DFT results

- CoInSn (#125), 2 + 2 superlattice: MACE-MPA-0 (machine-learned potential) average volume per atom 19 Å³ per atom
- Mg$_{2}$CoZn$_{3}$ (#166): MACE-MPA-0 (machine-learned potential) average volume per atom 15 Å³ per atom
- ZrTaNbMoS8 (Cm), 1 + 1 superlattice: rev-vdW-DF2 average volume per atom 20 Å³ per atom
- CsBiS$_{2}$ (#160): r2SCAN average volume per atom 31 Å³ per atom
- AgAu (#51), 1 + 1 superlattice: PBEsol average volume per atom 17 Å³ per atom
- Pt$_{5}$Ru (#65): PBEsol average volume per atom 15 Å³ per atom
- Co$_{2}$NiCuAl$_{2}$In$_{2}$ (#6), 2 + 2 superlattice: SevenNet-0 (machine-learned potential) average volume per atom 14 Å³ per atom
- Al$_{2}$SbAs (#65), 3 + 3 superlattice: PBEsol average volume per atom 27 Å³ per atom
- W$_{2}$Pt$_{2}$AlCu (#99), 1 + 1 superlattice: MACE-MPA-0 (machine-learned potential) average volume per atom 15 Å³ per atom
- LaRuGe (#129): PBEsol average volume per atom 21 Å³ per atom
- Y$_{2}$SnGe (#38), 3 + 3 superlattice: PBEsol average volume per atom 24 Å³ per atom
- MoN$_{2}$ (#187): SCAN average volume per atom 9 Å³ per atom